Simulation summary

compound & symmetry & case & theory & remark & result \\
\hline
Hf6ZrC3N4 & C2/m, no. 12 & neutral C vacancy defect (site 1 of 2), 42-atom cell & r2SCAN+SOC & - & density of states within about 0.4 eV of the Fermi level 0.221 states/eV per atom \\
Y2SSeH2 & P-3m1, no. 164 & neutral Y vacancy defect, 24-atom cell & r2SCAN+rVV10 & doubtful: the moment doesn't fit the electron count, so bands are partly filled on this k-mesh & computed widest gap near the Fermi level 0.915 eV; computed gap between filled and empty levels 0.000 eV \\
Y2ScAlN4 & C2/m & (010) surface, 4.9 Å film & HSEsol & - & ionization energy 3.71 eV \\
MnPdGa2 & P4/mmm, no. 123 & (110) face, 7.9 Å film & PET-OMat-S (machine-learned potential) & - & surface energy 1.07 J/m2 \\
Cd5OS4 & I-4m2, no. 119 & substitutional P on the S site (site 2 of 2), 1 in 12 & r2SCAN+D3(BJ) & doubtful: it includes the strain energy of another functional's geometry & substitution energy 2.73 eV \\
La3BiS2 & P-3m1 & (11-20) surface, 8.6 Å film & r2SCAN & - & mean distance to the nearest neighbour 2.931 Å; distance between the film's outermost nuclei 7.265 Å; shortest distance between two atoms 2.829 Å \\
CaInN & - & (100) slab, about 11 Å thick (on the ordered crystal's own axes) & HISS & - & computed band gap 0.00 eV \\
MgYPd & Pnma, no. 62 & - & PBEsol & - & lowest optical phonon at the zone centre (negative if imaginary) 73.10 cm⁻¹ \\